Calculated properties

ZnGa (C2/m, no. 12) by DFT-r2SCAN → width of the hyperbolic frequency range 0.00 eV, mean interband ε″ (800–2500 nm) 62
Mg₂Rh₂Zn (P4/mbm, no. 127) by DFT-r2SCAN → width of the hyperbolic frequency range 0.00 eV, mean interband ε″ (800–2500 nm) 25
Pd₃Ag (Cmmm, no. 65) by DFT-r2SCAN → width of the hyperbolic frequency range 0.00 eV, mean interband ε″ (800–2500 nm) 33
Ni2AsS2 (P63/mmc) by r2SCAN+rVV10 → width of the hyperbolic frequency range 0.00 eV, mean interband ε″ (800–2500 nm) 32
CaPd3Sb2 (C2/m) by DFT-r2SCAN → width of the hyperbolic frequency range 0.00 eV, mean interband ε″ (800–2500 nm) 35
Pd7InAs2Te2 (I4/mmm) by DFT-r2SCAN → width of the hyperbolic frequency range 0.00 eV, mean interband ε″ (800–2500 nm) 43
ScIrAl (Pnma, no. 62) by DFT-r2SCAN → width of the hyperbolic frequency range 0.00 eV, mean interband ε″ (800–2500 nm) 39
YRhP (I4₁md, no. 109) by DFT-r2SCAN → width of the hyperbolic frequency range 0.00 eV, mean interband ε″ (800–2500 nm) 27
Sr₂Au₃Zn₄Ga (P-4m2, no. 115) by DFT-r2SCAN → width of the hyperbolic frequency range 0.00 eV, mean interband ε″ (800–2500 nm) 39
Ti2V2Co (I4/mmm) by DFT-r2SCAN → width of the hyperbolic frequency range 0.00 eV, mean interband ε″ (800–2500 nm) 42
SrAu (Pnma, no. 62) by DFT-r2SCAN → width of the hyperbolic frequency range 0.00 eV, mean interband ε″ (800–2500 nm) 31
Sr₃Pd₈Cu (R3m, no. 160) by DFT-r2SCAN → width of the hyperbolic frequency range 0.00 eV, mean interband ε″ (800–2500 nm) 35